## Cu2SnBi in No. 187, neutral bismuth on the copper site, 32-atom cell
DFT (PBEsol) results
density of states within about 0.4 eV of the Fermi level: 0.344 states/eV per atom

## MgSnAs2 in No. 160, indium incorporated on the magnesium sublattice, 25% In
LDA+SOC results
density of states within about 0.4 eV of the Fermi level: 0.170 states/eV per atom

## Sr5P3O12 in No. 2
TPSS results
density of states within about 0.4 eV of the Fermi level: 0.095 states/eV per atom

## TaMoS2Te2 in No. 156
rev-vdW-DF2 results
remark: doubtful
density of states within about 0.4 eV of the Fermi level: 0.425 states/eV per atom

## titanium monosilicide (TiSi) in No. 65, indium incorporated on the silicon sublattice, under +0.8% of biaxial strain in the (010) plane, 1 in 16
DFT (PBEsol) results
density of states within about 0.4 eV of the Fermi level: 0.615 states/eV per atom

## anti-ThCr2Si2-type La2BiO2, neutral vacancy on the lanthanum sublattice, 25-atom cell
DFT (PBEsol) results
remark: doubtful
density of states within about 0.4 eV of the Fermi level: 0.288 states/eV per atom

## Ni5PtSi3 in No. 38
DFT-LDA results
density of states within about 0.4 eV of the Fermi level: 0.303 states/eV per atom

## AuLiZn2 in No. 225, neutral gold on the zinc site, 32-atom cell
DFT (PBEsol) results
density of states within about 0.4 eV of the Fermi level: 0.251 states/eV per atom

## Ta3Nb in No. 225
r2SCAN meta-GGA results
density of states within about 0.4 eV of the Fermi level: 1.243 states/eV per atom

## cobalt triphosphide (CoP3) in No. 204, zinc incorporated on the cobalt sublattice, 12.5% Zn
DFT-LDA results
density of states within about 0.4 eV of the Fermi level: 0.172 states/eV per atom

## Ti3CN2 in P21/m
revTPSS results
density of states within about 0.4 eV of the Fermi level: 0.333 states/eV per atom

## NbSnS4 in No. 12
DFT (PBE) results
density of states within about 0.4 eV of the Fermi level: 0.353 states/eV per atom